Simulation summary

r2SCAN+rVV10 predicts that Cmcm ScGe(010) on Fm-3m TaN(100) has an ideal work of separation (W_sep) of 1.88 J m-2, a shortest interatomic distance across the interface of 2.12 Å and a contact potential difference Φ(film) − Φ(substrate) of -0.0744 eV.
As measured, Au on HfO2 has a Schottky barrier for electrons of 3.7 eV (film, internal photoemission). r2SCAN+rVV10 with HSE06 band edges gives the Au (001)–HfO2 (−111) (baddeleyite structure) interface an electron injection barrier of 2.30 eV.
r2SCAN+rVV10 with HSE06 band edges gives the fcc Cu (110)/orthorhombic Ba3P4 (100) contact (remark: this method failed a lab check: a barrier's change between two metals on one substrate) an electron injection barrier of 0.303 eV and a hole injection barrier of 0.768 eV.
r2SCAN+rVV10 predicts that Zn(0001) on Al2O3(0001) (corundum structure) (remark: this method failed a lab check: a work of adhesion's change between two substrates) has a separation work of 0.740 J m-2, an adhesion work (no more than twice the surface energy of the metal) of 0.741 J m-2 and an angle of contact of 73.5 degrees.
HSE06 + spin-orbit coupling predicts that In0.6875Ga0.3125P/In0.3125Al0.625Ga0.0625As0.9375P0.0625 on InP(001) has a conduction band offset of the second layer with respect to the first layer of 0.348 eV, a valence band offset of the first layer with respect to the second layer of -0.0574 eV, a calculated energy gap of the first layer of 1.33 eV and a calculated energy gap of the second layer of 1.62 eV.
r2SCAN+rVV10 with HSE06 band edges gives cubic KCl (100) with an orthorhombic PbBr2 (100) overlayer a valence band offset of the film with respect to the substrate of 0.335 eV and a conduction band offset of the film with respect to the substrate of -2.75 eV.
r2SCAN+rVV10 with HSE06 band edges gives half-Heusler ZrCoBi (100) with a cubic ScN (100) overlayer a valence band offset of the film with respect to the substrate of 0.383 eV and a conduction band offset of the film with respect to the substrate of 0.0106 eV.
r2SCAN+rVV10 with HSE06 band edges predicts that monolayer CaI2 stacked on monolayer MoSTe (remark: this method failed a lab check: barrier for holes) has a valence band offset of the bottom layer with respect to the top layer of 2.36 eV.
r2SCAN+rVV10 predicts that the orthorhombic NbB (010)/triclinic HfZrO4 (001) [baddeleyite (001)] interface (remark: this method failed a lab check: work of separation) has an ideal work of separation (W_sep) of 2.65 J m-2.
r2SCAN+rVV10 gives the orthorhombic Sr3As4 (010)/cubic GaAs (110) interface an ideal work of separation (W_sep) of 0.881 J m-2, a shortest interatomic distance across the interface of 2.50 Å and an interface dipole (ID) of -1.26 eV.
r2SCAN+rVV10 gives the rhombohedral TiNb3O6 (10-11)/cubic AgCl (110) interface an ideal work of separation (W_sep) of 0.816 J m-2, a shortest interatomic distance across the interface of 2.29 Å and an interface dipole (ID) of -1.06 eV.
r2SCAN+rVV10 predicts that the tetragonal NbPd3 (001)/trigonal CaMg2N2 (10-11) interface (remark: this method failed a lab check: work of separation) has an ideal work of separation (W_sep) of 1.91 J m-2.
r2SCAN+rVV10 gives the hexagonal Mg (0001)/cubic SrHg (111) interface an ideal work of separation (W_sep) of 1.24 J m-2, a shortest interatomic distance across the interface of 2.78 Å and a contact potential difference Φ(film) − Φ(substrate) of 0.799 eV.
r2SCAN+rVV10 with HSE06 band edges gives InOCl on HfSe3 a conduction band offset of the top layer with respect to the bottom layer of 0.159 eV.
HSE06 with r2SCAN's spin-orbit shift predicts that MoSe2 on WSSe has a calculated energy gap of the bottom layer of 1.90 eV and a calculated energy gap of the top layer of 1.79 eV.
r2SCAN+rVV10 gives P63/mmc Mg(0001) on Fm-3m LiF(100) a shortest interatomic distance across the interface of 3.11 Å and an interface dipole (ID) of 0.718 eV.